Q: What does r2SCAN+rVV10 give for Sn incorporated on the Ga sublattice (Sn_{Ga}) (next to 1 As and 3 Sb) in Ga3AsSb2 [P3m1] (1 in 12)?
A: The mean density of states in a window of roughly ±0.4 eV centred on EF is 0.125 states/eV per atom.